Computed values

| Crystal | Space group | Functional | Result |
|---|---|---|---|
| manganese iron phosphide (Mn$_{3}$FeP$_{2}$) | Pmc2$_{1}$ | DFT-r2SCAN | density of states at the Fermi energy 0.40 per eV per atom |
| fluor-buergerite (Al$_{6}$B$_{3}$FFe$_{3}$NaO$_{30}$Si$_{6}$) | - | r2SCAN+U | saturation magnetization 0.11 T |
| scandium platinum germanide (Sc$_{2}$Pt$_{9}$Ge) | P4/mmm | DFT-r2SCAN | imaginary part of the interband dielectric function at 3 eV 23; imaginary part of the interband dielectric function at 5 eV 9.3 |
| manganese neptunium sulfide (MnNp$_{3}$S$_{6}$) | Cmc2$_{1}$ | DFT-r2SCAN | formation energy per atom -1.88 eV/atom |
| Cu2CrO4 | I41/amd | r2SCAN+U | copper 3d occupation number per atom 9.2; occupied Cu 3d band centre relative to the VBM -4.61 eV; chromium 3d occupation number per atom 4.0; occupied Cr 3d band centre relative to the VBM -4.28 eV; oxygen 2p occupation number per atom 5.0; occupied O 2p band centre relative to the VBM -4.65 eV |
| Sc2Ir2Ga3Al | Cm | DFT-r2SCAN | imaginary part of the interband dielectric function at 0.5 eV 48; imaginary part of the interband dielectric function at 0.75 eV 37; imaginary part of the interband dielectric function at 1 eV 32; imaginary part of the interband dielectric function at 1.25 eV 26; imaginary part of the interband dielectric function at 1.5 eV 21; imaginary part of the interband dielectric function at 2 eV 16 |
| Hf$_{4}$Zn$_{3}$Ga intermetallic | Pmm2 | DFT-r2SCAN | N(E$_{F}$) with SOC 0.68 per eV per atom |
| AsSiY$_{2}$ | Cmcm | DFT-r2SCAN | elastic stiffness constant C$_{11}$ 163 GPa; elastic stiffness constant C$_{12}$ 43.7 GPa; elastic stiffness constant C$_{13}$ 65.5 GPa; elastic stiffness constant C$_{22}$ 157 GPa; elastic stiffness constant C$_{23}$ 27.8 GPa; elastic stiffness constant C$_{33}$ 162 GPa |
| Ce$_{2}$Ni$_{2}$In intermetallic | P4/mbm | DFT-r2SCAN | magnitude of C$_{Q}$(In) 144 MHz; highest nuclear quadrupole resonance frequency of indium 23.9 MHz |
| calcium yttrium nickel germanide (CaYNi$_{2}$Ge$_{4}$) | Amm2 | DFT-r2SCAN | free-carrier plasma energy without interband screening 4.77 eV; smallest eigenvalue of the unscreened plasma frequency tensor 3.57 eV; lowest plasmon frequency 15.91 eV; solar absorptivity of the opaque material 46 %; daylight transmittance of a 10 nm film 33 %; spectral width of the hyperbolic regime 0.00 eV |
| CdCu$_{2}$GeSSe$_{3}$ | Cm | DFT-HSE06 | calculated smallest valence-to-conduction band separation at the same k-point 1.02 eV; calculated band gap with SOC 0.97 eV; calculated minimum direct band gap with spin-orbit coupling 0.97 eV |
| TiSb3(PO4)6 | R3 | r2SCAN+U | shear modulus μ 42.2 GPa; modulus of elasticity in tension 101 GPa; Poisson ratio (ν) 0.19; density 3.56 g/cm^3; B 54.8 GPa; universal anisotropy factor A$_{U}$ 0.63 |